Simulation summary

Al6As5GaP2 (R3m); PBEsol; lowest ω_opt(Γ) (< 0 if imaginary): 38.88 cm-1
Ir2MoTa (Pmmm); MACE-MPA-0 (machine-learned potential); lowest ω_opt(Γ) (< 0 if imaginary): 77.11 cm-1
ordered AlAs0.5Sb0.5 (Pmn2_1); PBEsol; lowest ω_opt(Γ) (< 0 if imaginary): 41.21 cm-1
B2O6PbSn (R-3), +3% uniaxial strain along [0001]; PBEsol; lowest ω_opt(Γ) (< 0 if imaginary): 80.34 cm-1; direction-averaged optical dielectric constant: 4.022; static refractive index n(0) averaged over directions: 2.006; ne − no: -0.079
Ba2CaNbO6 (C2/m), -4.5% uniaxial strain along [100]; PET-MAD-S 1.6 (machine-learned potential); lowest ω_opt(Γ) (< 0 if imaginary): 30.91 cm-1
Au2LuO6Sc (P2/m); r2SCAN; lowest ω_opt(Γ) (< 0 if imaginary): 54.48 cm-1
Ba2O5Tl2 (Ima2); N12; lowest ω_opt(Γ) (< 0 if imaginary): -189.2 cm-1
Nb5Ni (Cmmm), +2% biaxial strain in the (001) plane; PBEsol; lowest ω_opt(Γ) (< 0 if imaginary): 99.98 cm-1
Al9Mo2Nb (Fmmm); r2SCAN; lowest ω_opt(Γ) (< 0 if imaginary): -66.60 cm-1
Al2GaLuO6 (R3m); r²SCAN+D3(BJ); lowest ω_opt(Γ) (< 0 if imaginary): 91.26 cm-1; direction-averaged optical dielectric constant: 3.605; static refractive index n(0) averaged over directions: 1.899; ne − no: -0.050
AsLaRu2Si (I4mm), -1% biaxial strain in the (001) plane; HSE06; lowest ω_opt(Γ) (< 0 if imaginary): 123.7 cm-1
AgAuMgZr (F-43m); r2SCAN; lowest ω_opt(Γ) (< 0 if imaginary): 81.49 cm-1
C3NbSiW (P3m1), -0.8% biaxial strain in the (10-10) plane; PBEsol; lowest ω_opt(Γ) (< 0 if imaginary): 79.94 cm-1
MgSc2Se2Te2 (P1); PET-OMat-S (machine-learned potential); lowest ω_opt(Γ) (< 0 if imaginary): 47.47 cm-1
Pt3TeS5 (Cm); r²SCAN+D3(BJ); lowest ω_opt(Γ) (< 0 if imaginary): 57.45 cm-1
SC16 AsGa, +1% uniaxial strain along [001]; PBEsol; lowest ω_opt(Γ) (< 0 if imaginary): 60.53 cm-1